Relaxed structures from a DFT study of Re at the coincidence interface of Cu(111) with Si-terminated 3C-SiC(111)

They can include metastable forms and reference structures, such as a clean host or a free molecule. Learned potentials proposed many of the starting structures, and made any amorphous part.

A slab (C36Cu90ReSi36, net moment 6.5 μB), relaxed in r2SCAN with the first 31 atoms held:
163
Lattice="8.8487 2.1895 0 -6.3205 6.5684 0 0 0 35.41" pbc="T T F"
Si -2.102 2.193 14.074
Si 0.854 2.906 14.081
Si 3.801 3.646 14.077
Si -4.214 4.379 14.081
Si -1.255 5.105 14.096
Si 1.691 5.828 14.074
Si -6.311 6.565 14.053
Si -3.354 7.295 14.074
Si -0.404 8.031 14.081
C 4.23 1.941 14.643
C 2.111 4.127 14.643
C 5.064 4.869 14.643
C 1.278 1.195 14.693
C 7.186 2.686 14.693
C -0.829 3.401 14.708
C -2.944 5.589 14.708
C 0.008 6.327 14.708
C 2.941 7.057 14.693
Cu -1.25 2.238 16.516
Cu -0.014 4.308 16.505
Cu -2.566 4.429 16.505
Cu -3.741 6.535 16.516
Cu 1.226 6.544 16.516
Cu -6.311 6.565 16.517
Cu -1.185 6.579 16.505
Cu 1.317 2.078 16.568
Cu 3.895 2.175 16.596
Cu 6.401 2.278 16.568
Cu 2.481 4.3 16.596
Cu 5.029 4.463 16.596
Cu 3.686 6.581 16.568
Si -2.099 2.188 6.506
Si 0.851 2.918 6.506
Si 3.801 3.646 6.503
Si -4.203 4.375 6.506
Si -1.255 5.105 6.501
Si 1.693 5.833 6.505
Si -6.312 6.565 6.502
Si -3.36 7.295 6.506
Si -0.414 8.023 6.506
C 1.273 1.213 7.11
C 4.223 1.943 7.118
C 7.172 2.673 7.11
C -0.834 3.403 7.114
C 2.116 4.132 7.118
C 5.065 4.863 7.118
C -2.94 5.592 7.114
C 0.009 6.321 7.114
C 2.959 7.051 7.109
Si 1.274 1.214 9.018
Si 4.223 1.943 9.024
Si 7.171 2.673 9.018
Si -0.835 3.403 9.023
Si 2.115 4.132 9.024
Si 5.065 4.863 9.024
Si -2.939 5.593 9.023
Si 0.009 6.321 9.023
Si 2.959 7.051 9.018
C -0.412 1.699 9.637
C 2.536 2.427 9.643
C 5.489 3.16 9.643
C -2.519 3.891 9.647
C 0.429 4.618 9.647
C 3.378 5.351 9.643
C -4.627 6.079 9.636
C -1.675 6.808 9.647
C 1.274 7.539 9.636
Si -0.412 1.7 11.539
Si 2.538 2.428 11.547
Si 5.487 3.161 11.547
Si 3.378 5.349 11.547
Si -4.625 6.078 11.538
Si 1.272 7.538 11.538
Si -2.521 3.892 11.553
Si 0.429 4.616 11.553
Si -1.673 6.809 11.553
C -2.092 2.188 12.164
C 0.85 2.909 12.166
C 3.801 3.646 12.157
C -4.21 4.381 12.166
C -1.255 5.106 12.182
C 1.69 5.839 12.164
C -6.311 6.565 12.155
C -3.363 7.289 12.164
C -0.405 8.027 12.166
Cu -0.007 1.45 18.613
Cu 2.555 1.457 18.62
Cu 5.098 1.454 18.613
Cu -1.278 3.648 18.587
Cu 1.258 3.618 18.611
Cu 3.803 3.644 18.629
Cu 6.322 3.657 18.619
Cu 0.019 5.812 18.587
Cu 2.531 5.817 18.622
Cu -5.043 5.851 18.614
Cu -2.507 5.853 18.584
Cu 5.051 5.862 18.614
Cu 1.289 8.011 18.614
Cu 1.271 0.724 20.681
Cu -2.523 2.913 20.671
Cu 0 2.91 20.668
Cu 2.533 2.911 20.686
Cu 5.069 2.908 20.687
Cu 7.594 2.908 20.684
Cu -3.783 5.109 20.675
Cu -1.261 5.102 20.655
Cu 1.267 5.095 20.677
Cu 3.8 5.104 20.689
Cu -2.513 7.29 20.673
Cu 0.018 7.282 20.674
Cu 2.54 7.29 20.686
Cu -1.254 2.181 22.736
Cu 1.263 2.179 22.738
Cu 3.798 2.176 22.733
Cu 6.334 2.175 22.741
Cu -2.524 4.361 22.732
Cu -0.006 4.37 22.732
Cu 2.528 4.371 22.74
Cu 5.065 4.369 22.737
Cu -3.786 6.553 22.738
Cu -1.257 6.552 22.732
Cu 1.271 6.554 22.748
Cu 3.799 6.559 22.75
Cu 2.535 8.744 22.753
Cu 0.005 1.448 24.816
Cu 2.525 1.443 24.782
Cu 5.066 1.443 24.783
Cu -1.263 3.636 24.813
Cu 1.252 3.643 24.795
Cu 3.792 3.643 24.781
Cu 6.335 3.643 24.796
Cu -5.051 5.824 24.821
Cu -2.523 5.812 24.795
Cu 0.001 5.828 24.815
Cu 2.528 5.827 24.821
Cu 5.057 5.822 24.815
Cu 1.27 8.016 24.822
Cu 2.518 2.911 26.82
Cu 5.071 2.908 26.82
Cu -2.529 7.267 26.821
Cu 1.267 0.717 26.878
Cu -2.526 2.902 26.88
Cu -0.001 2.903 26.88
Cu 7.588 2.902 26.879
Cu -3.79 5.089 26.879
Cu -1.262 5.091 26.88
Cu 1.264 5.094 26.88
Cu 3.796 5.087 26.881
Cu -0.003 7.28 26.88
Cu 2.532 7.281 26.886
Re 3.795 2.175 28.832
Cu -1.273 2.173 28.926
Cu -2.519 4.371 28.926
Cu 0.008 4.353 28.926
Cu 3.788 6.537 28.923
Cu -6.301 6.554 28.922
Cu 1.256 6.568 28.923
Cu 1.256 2.163 28.958
Cu 6.333 2.196 28.956
Cu 2.506 4.362 28.955
Cu 5.056 4.376 28.96
Cu -3.776 6.533 28.953
Cu -1.248 6.549 28.959
